We ran DFT-HSE06 on Li5NI2 (space group Immm) (on the lattice of Li5NBr2) and found that its ⟨dNN⟩ is 2.072 angstrom and its ⟨d⟩ from the I site to its 6 NNs is 2.731 angstrom.